Calculated properties

BaZrO3/Ba0.5Ca0.5Zr0.25Hf0.75O3 on SrZr0.75Sn0.25O3(001)
functional: a dielectric-dependent hybrid + spin-orbit coupling
hole barrier from the first layer into the second: 0.0729 eV
calculated first layer's gap: 5.30 eV
calculated second layer's gap: 5.91 eV

tetragonal Ti$_{5}$Se$_{4}$ (110)/tetragonal Nb$_{5}$Se$_{4}$ (110)
functional: r2SCAN+rVV10
work of separation: 1.68 J/m²
shortest distance across: 2.53 Å
contact potential: -0.153 eV

Re3Ge7 (Cmcm)
functional: r2SCAN
formation energy: 0.03 eV/atom

fcc Pd (100)/olivine-type BeAl$_{2}$O$_{4}$ (100)
functional: r2SCAN+rVV10
remark: this method failed a lab check: work of separation
work of separation: 1.79 J/m²

hexagonal BN (0001) contacted by trigonal PtSe$_{2}$ (0001)
functional: r2SCAN+rVV10 with HSE06 band edges
remark: this method failed a lab check: a barrier's change between two metals on one substrate
electron barrier: 3.61 eV
hole barrier: 1.91 eV

P-4m2 AlInP2(100) [zincblende (110)] on Fm-3m Na2Se(111), fit 2
functional: r2SCAN+rVV10 with HSE06 band edges
valence offset (film less substrate): 0.808 eV
conduction offset (film less substrate): 0.0472 eV

cubic ZnS (110) deposited on cubic BeSe (110)
functional: r2SCAN+rVV10 with HSE06 band edges
valence offset (film less substrate): -0.540 eV
conduction offset (film less substrate): -0.471 eV

cubic VN (100)/rhombohedral RbErS$_{2}$ (0001)
functional: r2SCAN+rVV10
remark: this method failed a lab check: work of separation
work of separation: 0.295 J/m²

cubic PtP$_{2}$ (110) contacted by tetragonal MoSi$_{2}$ (001)
functional: r2SCAN+rVV10 with HSE06 band edges
remark: this method failed a lab check: a barrier's change between two metals on one substrate
electron barrier: 0.985 eV
hole barrier: 0.772 eV

cubic TiN (100)/hexagonal YCuO$_{2}$ (11$\bar{2}$2)
functional: r2SCAN+rVV10
remark: this method failed a lab check: work of separation
work of separation: 1.37 J/m²

P-3m1 BaMg2Sb2(0001) on I-42d CuGaSe2(110)
functional: r2SCAN+rVV10 with HSE06 band edges
valence offset (film less substrate): 0.369 eV
conduction offset (film less substrate): 0.171 eV

I4/mcm Zr2Si(001) on F-43m YPtSb(100)
functional: r2SCAN+rVV10 with HSE06 band edges
remark: this method failed a lab check: a barrier's change between two metals on one substrate
electron barrier: 0.649 eV
hole barrier: -0.00620 eV

tetragonal AlInAs$_{2}$ (100) [zincblende (110)] contacted by hexagonal Co (0001)
functional: r2SCAN+rVV10 with HSE06 band edges
remark: this method failed a lab check: a barrier's change between two metals on one substrate
electron barrier: 0.475 eV
hole barrier: 0.923 eV

orthorhombic Ba$_{2}$PdF$_{6}$ (100)/stannite Cu$_{2}$CdGeTe$_{4}$ (001)
functional: r2SCAN+rVV10
work of separation: 0.545 J/m²
shortest distance across: 2.13 Å
interface dipole: 0.00295 eV

zinc-blende BeTe (110) deposited on cubic BaSnO$_{3}$ (110)
functional: r2SCAN+rVV10 with HSE06 band edges
valence offset (film less substrate): 2.17 eV
conduction offset (film less substrate): 1.97 eV

hexagonal Ti$_{2}$InN (0001)/rock-salt MgO (100)
functional: r2SCAN+rVV10
remark: this method failed a lab check: work of separation
work of separation: 0.864 J/m²

trigonal CaMg$_{2}$As$_{2}$ (10$\bar{1}$1) deposited on brownmillerite Ba$_{2}$In$_{2}$O$_{5}$ (100)
functional: r2SCAN+rVV10 with HSE06 band edges
valence offset (film less substrate): 0.898 eV
conduction offset (film less substrate): 0.561 eV

Fm-3m LaBi(100) on P63/mmc InGaO3(10-12)
functional: r2SCAN+rVV10
remark: this method failed a lab check: work of separation
work of separation: 1.32 J/m²

YCu2Ge2 (I4/mmm)
functional: r2SCAN
bulk modulus: 111 GPa

rock-salt LiF (100)/orthorhombic LiC (101)
functional: r2SCAN+rVV10
work of separation: 0.318 J/m²
shortest distance across: 2.01 Å
interface dipole: -0.293 eV

P42/mnm TaO2(110) on I41/amd YSi2(001)
functional: r2SCAN+rVV10
work of separation: 1.25 J/m²
shortest distance across: 1.70 Å
contact potential: -0.593 eV

tetragonal ZrO$_{2}$ (001)/HfO$_{2}$ (010) (Pbca)
functional: r2SCAN+rVV10
work of separation: 3.76 J/m²
shortest distance across: 2.00 Å
interface dipole: -0.00308 eV

orthorhombic YGe$_{3}$ (010)/fcc Al (100)
functional: r2SCAN+rVV10
shortest distance across: 2.60 Å

I4/mcm Ta5Si3(211) on R-3m MgB9N(10-11)
functional: r2SCAN+rVV10
remark: this method failed a lab check: work of separation
work of separation: 3.93 J/m²

1L-ZrS$_{2}$ supported on W (110)
functional: r2SCAN+rVV10 with HSE06 band edges
remark: the sheet didn't stay whole; this method failed a lab check: a barrier's change between two contacts, against spectra
electron barrier: 0.571 eV
hole barrier: 1.42 eV

Fm-3m NbN(100) on Fm-3m MnS(100)
functional: r2SCAN+rVV10 with HSE06 band edges
remark: this method failed a lab check: a barrier's change between two metals on one substrate
electron barrier: 1.20 eV
hole barrier: 1.62 eV

P63/mmc Mg(0001) on R-3m Bi2Te3(0001)
functional: r2SCAN+rVV10
shortest distance across: 2.88 Å
interface dipole: -0.376 eV

R-3m RbNdO2(10-14) on F-43m GaP(110)
functional: r2SCAN+rVV10 with HSE06 band edges
remark: 4f levels left out
valence offset (film less substrate): -1.20 eV
conduction offset (film less substrate): 1.38 eV

Ru$_{2}$Si on top of InP (110)
functional: r2SCAN
interface energy: 0.943 J/m²

antifluorite Ir$_{2}$P (111)/hexagonal ZnO (0001)B, fit 2
functional: r2SCAN+rVV10
shortest distance across: 2.19 Å
interface dipole: -0.446 eV

Pm-3m NdB6(111) on Fm-3m Cu(100), fit 3
functional: r2SCAN+rVV10
work of separation: 2.33 J/m²
shortest distance across: 2.02 Å
contact potential: -0.521 eV

Ni (111) on tetragonal zirconia-type ZrO$_{2}$ (101)
functional: r2SCAN+rVV10
spacing: 1.63 Å